Calculated properties

Calculations on the (110) surface of Ba2LaAu (P4mm) (5.5 Å film) with PBEsol yield a computed band gap of 0.00 eV.
With PBEsol, we obtain for the (010) facet of Rb<sub>2</sub>ZnGe (Cmcm, No. 63) (15.7 Å film) a surface energy per unit area of 0.42 J/m².
Calculations on In<sub>3</sub>AsSb<sub>2</sub> (Cmc2<sub>1</sub>, No. 36) with OFR2 (remark: doubtful: it includes the strain energy of another functional's geometry) yield an enthalpy of formation of -0.06 eV per atom.
With r²SCAN, we obtain for the (010) facet of Au<sub>2</sub>AgIn<sub>2</sub> (Pmmn, No. 59) (9.3 Å film) a surface energy per unit area of 0.71 J/m².
With HSEsol, we obtain for the (10-11) facet of elemental ruthenium (4.1 Å film) an E<sub>vac</sub> − E<sub>F</sub> of 5.16 eV. Experiment gives Ru (P63/mmc) a work function of 4.8 eV (approximate).
With LDA, we obtain for a sheet of Zr2Pt3Se10 (C2/m) (1 layer) an ionization potential (IP) of 5.51 eV.
Calculations on CrB-type YGe (Cmcm, No. 63) with optPBE-vdW (remark: doubtful: it includes the strain energy of another functional's geometry) yield an enthalpy of formation of -0.90 eV per atom.
With HSE06, we obtain for Sb substituting for Si in Zr2Si (I4/mcm) (1 in 8) an electronic density of states near the Fermi level (within about 0.4 eV) of 0.359 states/eV per atom.
Calculations on As substituting for Sb in Ni2Sn2Sb (P-1) (1 in 6) with MACE-MPA-0 (machine-learned potential) yield a substitution energy E<sub>sub</sub> of -0.08 eV.
With HSE06, we obtain for Ir5Rh4 (Immm) (remark: doubtful: it includes the strain energy of another functional's geometry) an enthalpy of formation of -0.01 eV per atom.
With HSE06, we obtain for the (001) facet of thallous triiodide (Pnma, No. 62) (9.6 Å film) a computed band gap of 2.74 eV.
With PET-OMat-S+D3(BJ) (machine-learned potential), we obtain for WMoS3Te (Pm) a lowest zone-centre optic mode frequency (negative when imaginary) of 19.83 cm⁻¹.
With PBEsol, we obtain for IrCo2Ga (F-43m) an electronic density of states near the Fermi level (within about 0.4 eV) of 1.082 states/eV per atom, a spin polarisation near the Fermi level of -65.28 % and a maximum atom-resolved spin moment of 1.754 μ_B.
Calculations on a Zr atom occupying a Zn lattice site in zinc telluride (P6<sub>4</sub>22, No. 181) (1 in 12) with HSE06 (remark: doubtful: the moment doesn't fit the electron count, so bands are partly filled on this k-mesh) yield a computed largest spacing between adjacent energy levels near the Fermi level of 0.436 eV, a computed highest occupied to lowest unoccupied eigenvalue gap of 0.000 eV, a net magnetic moment of the simulation cell (spin only) of 1.751 μ_B and a maximum atom-resolved spin moment of 1.125 μ_B. Measurements on undoped ZnTe (F-43m) find a band gap of 2.26 eV (bulk).
Calculations on a Se atom occupying an O lattice site in Ba<sub>2</sub>ZrSnO<sub>6</sub> (Fm-3m, No. 225) (1 in 24) with LDA (remark: doubtful: it includes the strain energy of another functional's geometry) yield a substitution energy E<sub>sub</sub> of 6.10 eV.
With PBEsol, we obtain for Hf<sub>3</sub>Ta<sub>3</sub>NbC<sub>7</sub> (P1, No. 1) (remark: doubtful: it relaxed to a cell whose proportions differ from the given one's by over 8%) an electronic density of states near the Fermi level (within about 0.4 eV) of 0.274 states/eV per atom.
Calculations on the (101) facet of Ti<sub>2</sub>RuNi<sub>2</sub>Al<sub>5</sub> (P4/mmm, No. 123) (11.4 Å film) with r²SCAN yield an E<sub>vac</sub> − E<sub>F</sub> of 3.91 eV.
Calculations on a Be atom occupying a Sn lattice site in manganese distannide (I4/mcm, No. 140) (1 in 16) with PBEsol yield an electronic density of states near the Fermi level (within about 0.4 eV) of 0.606 states/eV per atom, a spin polarisation near the Fermi level of -25.56 %, a net magnetic moment of the simulation cell (spin only) of 16.27 μ_B and a maximum atom-resolved spin moment of 2.248 μ_B.
Calculations on a neutral Al-site vacancy (site 2 of 3) in Ni<sub>6</sub>GaAl<sub>5</sub> (Cmmm, No. 65) (36-atom cell) with r²SCAN yield an average nearest-neighbor outward relaxation at the defect site of -0.011 Å and a displacement d<sub>max</sub> of the most displaced host atom of 0.054 Å.
With r²SCAN, we obtain for a neutral In-on-Sc antisite (site 3 of 3) in Sc3InAl4N8 (Cm) (32-atom cell) a computed largest spacing between adjacent energy levels near the Fermi level of 2.043 eV and a computed highest occupied to lowest unoccupied eigenvalue gap of 2.043 eV.
Calculations on B4AsP3 (P-43m) with r²SCAN yield a volume of 12.1 Å³/atom.
Calculations on the (100) facet of MgCd<sub>4</sub>O<sub>5</sub> (I-4, No. 82) (3.9 Å film) with vdW-DF-cx yield a computed minimum direct energy gap of 0.857 eV.
With r2SCAN+rVV10, we obtain for a neutral C interstitial in YMnCrSi2 (I-4m2) (25-atom cell, from the pure elements) a defect formation enthalpy ΔH<sub>f</sub> of 1.27 eV.
Calculations on Rh3BSn (I4/mcm) with r2SCAN-L (remark: doubtful: it includes the strain energy of another functional's geometry) yield an enthalpy of formation of -0.40 eV per atom.